{"formula": "cubic AlCo", "sg": "Pm-3m, #221", "case": "fully relaxed (110)[1-11] shear deformation", "xc": "r²SCAN", "remark": "run without spin, though a magnetic state lies lower at the highest stress", "min. phonon freq. (21% shear strain, small-supercell q-points, excl. Γ acoustic modes, imaginary if < 0) [THz]": 2.83}
{"formula": "hexagonal CW", "sg": "P-6m2, #187", "case": "structure type WC, [0001] tensile test at a constant 4 GPa confining pressure, otherwise relaxed, stress and strain zeroed after hydrostatic loading", "xc": "r²SCAN", "lowest phonon frequency at 10% tensile strain (small-supercell wavevectors, translational modes excluded, negative if imaginary) [THz]": 3.19, "lowest phonon frequency at 12.5% tensile strain (small-supercell wavevectors, translational modes excluded, negative if imaginary) [THz]": 3.02}